With ωB97M-V//r2SCAN+rVV10, we obtain for the etch step (*O)3Si(OH) + HF(g) + NH3(g) → (*O)2SiF(OH) + *OH + NH3(g) (HF breaking the Si-O back bond, with NH3 as the proton's relay) on α-cristobalite SiO2(101) with 4.9 single silanols per nm² (1.63 nm² cell) (remark: not checked against measurements; a better way to the gas may need less; the product is barely a minimum) a product desorption energy of 0.59 eV. Calculations on the reaction N-Ta(NH2)2(NMe2)2* + NH3 → N-Ta(NH2)3(NMe2)* + HNMe2 (co-reactant's ligand exchange; following N-H* + Ta(NMe2)5 → N-Ta(NMe2)4* + HNMe2 and then N-Ta(NMe2)4* + NH3 → N-Ta(NH2)(NMe2)3* + HNMe2 and then N-Ta(NH2)(NMe2)3* + NH3 → N-Ta(NH2)2(NMe2)2* + HNMe2; the grafted Ta is bonded to one NH of the surface) on NH<sub>2</sub>/NH-terminated β-Si<sub>3</sub>N<sub>4</sub>(0001) (6.0 and 6.0 nm⁻², respectively) (slab area 1.50 nm² per cell) with HSE06-D3(BJ)//r2SCAN+rVV10 (remark: not checked against measurements; includes a rearrangement after desorption) yield a desorption energy of the gas-phase product of -0.16 eV. Calculations on the etch step (*Si)SiI3 + HI(g) → *SiH + SiI4(g) (HI breaking the last Si-Si back bond; once the site has reacted with 2 HI) on (111) surface of silicon with every outermost atom terminated by a single hydrogen atom (supercell cross-section 1.15 nm²) with HSE06-D3(BJ)//r2SCAN+rVV10 (remark: not checked against measurements; a better way to the gas may need less; may include the relief of strain in an etched pit; other bonds change too; the product probably lies well above its usual form) yield a desorption energy of the gas-phase product of 0.83 eV.